4H-silicon carbide, Ga-for-C substitution (GaC), 4H, C(h) site, charge state +2, 3 unpaired electrons by DFT (PBEsol) (remark: its small supercell probably lowers the symmetry; from a small supercell, whose images affect the defect strongly) -> shortest Ga–Si distance around Ga (×4) 2.24 Å, stretching force constant between gallium and each of its 4 nearest silicon atoms 11.0 eV/Å²